First-principles data

With MACE-MPA-0 (machine-learned potential), we obtain for W2Mo3C5 (No. 187) a bulk modulus B of 415 GPa.
Calculations on Mg5SSe3Te (No. 160) with SevenNet-l3i5 (machine-learned potential) yield a bulk modulus B of 43 GPa.
Calculations on LuIr4Au (F-43m) with DFT-PBEsol yield a bulk modulus B of 242 GPa.
With DFT-PBEsol, we obtain for ScCu2GaO4 (No. 164) a bulk modulus B of 154 GPa.
With DFT-PBEsol, we obtain for Nb2Ti3Ir (No. 166) a bulk modulus B of 180 GPa.
Calculations on Zr2Pd2Ag2InAl (No. 115) with DFT-PBEsol yield a bulk modulus B of 142 GPa.
Calculations on Na2PbSnCl6 (No. 146) with PET-MAD-S 1.6 (machine-learned potential) yield a bulk modulus B of 16 GPa.
With PET-MAD-S 1.6 (machine-learned potential), we obtain for InGa2NSb2 (No. 8) a bulk modulus B of 62 GPa.
With SevenNet-0 (machine-learned potential), we obtain for WCu2Ni (No. 139) a bulk modulus B of 212 GPa.
With DFT (LDA), we obtain for TiPd2In (Fm-3m) a bulk modulus B of 180 GPa.
With SevenNet-l3i5 (machine-learned potential), we obtain for Fe6AlGaGe4 (Immm) a bulk modulus B of 132 GPa.
Calculations on TaAs2 (tantalum diarsenide) (No. 12) with DFT (r2SCAN) yield a bulk modulus B of 144 GPa.